{"formula": "Hf₂Ta₃C₅", "sg": "I4/mmm", "xc": "PBE", "remark": "without LO-TO splitting", "highest Γ-point phonon frequency [cm^-1]": 637}
{"formula": "CuAsN2", "sg": "I-42d", "case": "(110) surface, 4.8 Å film", "xc": "PBE", "electron work function [eV]": 5.13}
{"formula": "Fe3Co4Ni5", "sg": "Pmmm", "xc": "PBE", "electronic density of states near the Fermi level (within about 0.4 eV) [states/eV per atom]": 0.867, "spin polarisation in the vicinity of the Fermi level [%]": -53.62, "maximum local spin moment [Bohr magnetons]": 2.781}
{"formula": "CsB₃C₅", "sg": "Amm2", "xc": "PBEsol", "unit cell dimension a [Å]": 6.049, "unit-cell parameter b [Å]": 4.909, "lattice parameter c [Å]": 9.537}